Computed values

HISS run on Ba2IrZnO6 (Fm-3m), S substituting for O, 16.7% S (remark: not the ground state) finished: theoretical largest eigenvalue gap in the neighborhood of the Fermi level = 1.756 eV, theoretical occupied-unoccupied gap = 1.756 eV, net spin magnetic moment per cell = 3 Bohr magnetons, largest atomic spin magnetic moment = 1.262 Bohr magnetons